DFT results

r2SCAN meta-GGA predicts that an O atom (bonded to 1 In and 3 Zn; 2.90 Å from the defect) at an O vacancy holding one H (charge -1; as H on metal; the missing O was bonded to 1 In and 3 Zn; nearest metals In at 1.7 Å, Zn at 1.9 Å, Zn at 2.0 Å, Zn at 2.2 Å and Zn at 3.1 Å) in amorphous In-Zn oxide (In:Zn = 1:3) (remark: such values missed their lab check; a learned potential made the glass; it may ionize in a larger cell; metals trap two of the electrons, and in HSE06 such forms are almost never as stable as charge +1; the sign means little, as η is near 1) has a quadrupole coupling C_Q of ¹⁷O of -1.18 MHz and a field-gradient asymmetry η of 0.90.
ωB97M-V/C-PCM//B3LYP-D4 gives Si–Si bond scission by HF2⁻ in water for the silicon model cluster SiH2(SiH3)–SiH3 (associative pathway, 2 additional explicit waters, etchant concentration 1 mol/L) (remark: this method missed its lab check; the change with temperature is unreliable) a log10 of the Eyring rate per bond in s⁻¹ (80 °C, 1 mol/L of etchant) of -2.6.
PBE0-D3(BJ)//ωB97X-D3(BJ) gives the gas-phase ligand exchange TaH2Cl3 + SiH4 → TaH3Cl2 + SiH3Cl (remark: not checked against measurements) an activation enthalpy at 298 K (from separated reactants, singlet path) of 69.2 kJ/mol.
rev-vdW-DF2 gives the reaction Cu(P(CH3)3)* → Cu* + P(CH3)3* on Al/Cu-terminated η2-CuAl(001) (axes b < c < a) a Cu-P distance in the transition state (breaking bond) of 3.75 Å, a magnitude of the transition state's imaginary frequency (rigid slab) of 60 cm-1, a net Bader charge on the adsorbate in the transition state of -0.79 e and a zero-point correction to the forward barrier of -0.02 eV.